## AgCo (space group P4/nmm, #129), in the CoPt lattice
HISS results
theoretical E_gap: 0.00 eV

## SiSb₄Se₇ (space group P3̄m1, #164)
HSE06 results
remark: doubtful
theoretical direct band gap: 0.363 eV

## TiHgCu₂SeTe₃ (space group Cm, #8)
N12 results
cell volume per atom: 27.1 Å³ per atom

## GeSi₁₃ (space group Cm, #8), -1.6% [010] uniaxial strain
PBEsol results
strain energy Es: 2.606 meV atom⁻¹
longitudinal stress in uniaxial tension (+) or compression (−): -2.574 GPa

## Ga₄RhLaSi₂ (space group P4/mmm, #123), in the LaRhAl₄Si₂ lattice
r²SCAN results
density of states within about 0.2 eV of the Fermi energy: 0.287 states/eV per atom
Voigt–Reuss–Hill shear modulus: 33.85 GPa
E_Hill: 91.50 GPa
elastic constant C11: 144.8 GPa
elastic constant C12: 89.02 GPa
elastic constant C13: 78.22 GPa

## tetrabasic lead sulfate (Pb₅SO₈), (001) biaxial strain, ε = +2%
PBEsol results
remark: without LO-TO splitting
highest phonon wavenumber at q = 0 (without LO–TO splitting): 1058 cm^-1

## YCr2Ge2 (space group I4/mmm)
PET-OMat-S (machine-learned potential) results
formation energy per atom: -0.34 eV/atom

## Pd₂TiZrSi₂ (space group R3m, #160), (112̄0) biaxial strain, ε = +1.6%
HSE06 results
theoretical E_gap: 0.91 eV

## VZr₄C₃N₂ (space group R3̄m, #166)
r²SCAN results
density of states within about 0.2 eV of the Fermi energy: 0.249 states/eV per atom

## Zn₂Au₂Co₂ZrHf (space group P4̄m2, #115)
LDA results
density of states within about 0.2 eV of the Fermi energy: 0.761 states/eV per atom
near-EF spin polarization: -11.00 %
highest spin moment of any atom: 0.432 μB

## VCsAs₂O₇ (space group C2, #5), ε_biax = +4.5% in the (010) plane, all other strains zero
HSE06 results
magnetic moment per atom: 0.18 μB/atom

## Ta5NbC3 (space group P31m)
optB86b-vdW results
formation energy per atom: -0.63 eV/atom

## YMgAl4 (space group F-43m)
MACE-MPA-0 (machine-learned potential) results
compression modulus: 72 GPa

## AlLuCl₆ (space group C2, #5)
HSE06+D3 results
mean bond length between the Lu site and its 6 nearest neighbours: 2.594 Å

## PbHgBa (space group P6₃/mmc, #194)
HSE06 results
density of states within about 0.2 eV of the Fermi energy: 0.063 states/eV per atom

## HfPbLa₂O₆ (space group R3, #146)
r²SCANh results
theoretical E_gap: 4.09 eV